Calculated properties

Q: What does LAK give for Ag3BiS4 (C2/m, monoclinic) (on the lattice of Ag3BiSe4)?
A: The computed band gap is 0.00 eV.

Q: What does WC give for CaBiAsO6 (P312, trigonal) (+1% biaxial strain in the (11-20) plane, other dimensions held)?
A: The computed band gap is 1.69 eV.

Q: What does r2SCAN give for La2Al2O2Se3S (Pmc21)?
A: The computed band gap is 1.95 eV.

Q: What does HSE06 give for KNaZnTe2 (I-4m2, tetragonal)?
A: The computed band gap is 1.80 eV.

Task: estimate the SCAN+rVV10 result for CdHg2ZnS4 (R3m, rhombohedral).
Answer: computed band gap 0.48 eV

Q: What does HSE06 give for Cs2NaInBr3Cl3 (Fmm2, orthorhombic)?
A: The computed band gap is 3.56 eV.

Q: What does HISS give for LaPdAs (I41md)?
A: The computed band gap is 0.00 eV.

Task: estimate the HSE06 result for TiMo3Se2Te6 (P3m1, trigonal) (+2% uniaxial strain along [1-100]).
Answer: computed band gap 0.00 eV

Task: estimate the HSE12s result for In3Al2SbSe6 (C2/m, monoclinic).
Answer: computed band gap 0.18 eV

Q: What does r2SCAN give for NaAlSnTeSe3 (P1, triclinic) (at 6 GPa)?
A: The computed band gap is 2.00 eV.

Task: estimate the PBEsol result for LiAgIn2Se3S (P1).
Answer: computed band gap 0.84 eV

Task: estimate the DSH result for Mg3Al2O6 (R3m) (on the lattice of Mg3Ga2O6).
Answer: computed band gap 6.93 eV